DFT results

When Sr2Pd4Ge3As [P-4m2] is calculated with r2SCAN meta-GGA, the palladium 4d occupation number per atom is 9.3, the mean energy of the filled palladium 4d states measured from the Fermi level is -3.52 eV, the germanium 4s occupation number per atom is 1.6, the mean energy of the filled germanium 4s states measured from the Fermi level is -8.69 eV, the germanium 4p occupation number per atom is 3.0 and the mean energy of the filled germanium 4p states measured from the Fermi level is -3.05 eV.
We ran r2SCAN meta-GGA on Rb2HPO3 [Pnma] and found that its oxygen 2p occupation number per atom is 5.1 and its VBM-referenced center of mass of the occupied O 2p partial DOS is -2.02 eV.